MACE-MPA-0 (machine-learned potential) run on Mo2CP [P63/mmc] finished: elastic modulus C44 = 172.5 GPa, Poisson's ratio (Hill) = 0.280, v_L (polycrystal) = 7.707 km/s, speed of sound (shear waves, polycrystal) = 4.262 km/s, elastic-constant Debye temperature T_D = 616.1 K
LDA run on MgZn₇O₈ [No. 156] finished: ΔE_f = -1.93 eV/atom
HSE06 run on Si₃GeO₈ [No. 47] finished: V/N = 8.1 Å3/atom
r2SCAN run on CuIn₂Cl₄ [No. 12] (remark: doubtful: it includes the strain energy of another functional's geometry) finished: ΔE_f = -0.89 eV/atom
AM05 run on MoWAl [No. 107] finished: density of states within about 0.2 eV of the Fermi energy = 0.772 states/eV per atom, avg. Fermi velocity v_F = 3.504 10⁵ m/s
mBEEF run on Y₂PtAg [No. 225] finished: density of states within about 0.2 eV of the Fermi energy = 0.617 states/eV per atom, avg. Fermi velocity v_F = 5.750 10⁵ m/s
optPBE-vdW run on PdNi₃Si₄ [No. 38] finished: ΔE_f = -0.34 eV/atom
HISS run on NbVS₅ [No. 62] (remark: doubtful) finished: computed E_g^dir = 0.342 eV
rVV10 run on CuCN [R3m], on the lattice of AgCN (remark: without LO-TO splitting) finished: top zone-centre optical mode = 1999 1/cm
r²SCAN+rVV10 run on Co3RuPd4Si4 [I-42m] finished: net magnetization = 0.30 μB/atom
r2SCAN run on V₆WSn [No. 200] finished: density of states within about 0.2 eV of the Fermi energy = 0.810 states/eV per atom
PBEsol run on V5Pb [Cmmm] finished: V/N = 14.5 Å3/atom
PBEsol run on BaSnSSe [No. 25] finished: lowest zone-center optical phonon frequency (negative if imaginary) = -64.86 1/cm
r2SCAN run on TaRhRuCu [No. 216] finished: V/N = 14.2 Å3/atom
r²SCAN+D3(BJ)-ATM run on In₄BiSb₃S₁₂ [No. 6] finished: computed band-gap energy = 1.67 eV
MACE-MPA-0 (machine-learned potential) run on NbMoN [No. 157] finished: polycrystalline shear modulus in the Voigt-Reuss-Hill approximation = 75.70 GPa, aggregate Young's modulus Y (VRH) = 206.8 GPa, elastic modulus C11 = 385.4 GPa, elastic modulus C12 = 204.2 GPa, elastic modulus C13 = 208.9 GPa, elastic modulus C33 = 311.4 GPa
r2SCAN run on La₂Al₂Se [No. 166] finished: ρλ along the c-axis = 30.82 10⁻¹⁶ Ω m²
PBEsol run on TaNb₄ [No. 166], at the lattice parameters of TaMo₄ finished: density of states within about 0.2 eV of the Fermi energy = 1.285 states/eV per atom
HSE06+BSE run on Li₂SrGeS₄ [No. 121] finished: refractive index n at 589 nm with electron-hole interaction = 2.344
PET-OMAD-S (machine-learned potential) run on InMgBi [No. 216], at 3 GPa finished: V/N = 28.2 Å3/atom
r2SCAN run on Co₃PtAl₄ [No. 146] finished: density of states within about 0.4 eV of the Fermi energy = 0.595 states/eV per atom, spin polarisation in the vicinity of the Fermi level = -34.28 %, highest phonon frequency at q = 0 for the cell used in the calculation = 403.7 1/cm, maximum spin magnetic moment on a single atom = 0.977 μ_B, excess enthalpy over a mechanical mixture of P213 PtAl and P213 CoAl = -19.92 meV per atom
r2SCAN run on Hf2TaIrO8 [Cmm2] finished: harmonic mean of the directional hole effective masses = 1.845 mₑ, polycrystalline shear modulus in the Voigt-Reuss-Hill approximation = 91.56 GPa, aggregate Young's modulus Y (VRH) = 244.7 GPa, Poisson's ratio (Hill) = 0.337, v_L (polycrystal) = 6.113 km/s
PET-MAD-S 1.6 (machine-learned potential) run on C15 TaV2 [Fd-3m], -0.8% biaxial strain in the (111) plane finished: lowest zone-center optical phonon frequency (negative if imaginary) = 147.8 1/cm
PBEsol run on Pd₂CuSn₄ [No. 166], at 1 GPa finished: lowest zone-center optical phonon frequency (negative if imaginary) = 54.35 1/cm